DFT results

formula, space group, system, method, adsorption energy of H in the RPA [eV], adsorption energy of OH in the RPA [eV], adsorption energy of H less that of OH in the RPA [eV]
(111) Co₂P surface, Fm3̄m, sites: 1, "RPA, on RPBE's structures", 0.24, 0.21, 0.04